When NaMnHO (space group I212121) is calculated with DFT-r2SCAN, the mass density is 3.03 g/cc, the decomposition energy ΔE$_d$ (compound minus competing phases) is 67 meV atom⁻¹ and the atomization energy per atom is 3.43 eV atom⁻¹.